Crystal & Case & Theory & Remark & Quadrupole coupling C_Q of ⁷¹Ga [MHz] & Field-gradient asymmetry η \\
\hline
amorphous InGaZnO4 of low density (4.75 g/cm³) & Ga atom (bonded to 4 O; 2.84 Å from the defect) at interstitial H (charge -1; as H on metal; nearest metals In at 1.7 Å, Ga at 2.8 Å, Ga at 3.5 Å and Zn at 3.7 Å) & r2SCAN & such values missed their lab check; a learned potential made the glass; usually not the lowest form at this charge; the sign means little, as η is near 1 & 22.4 & 0.91 \\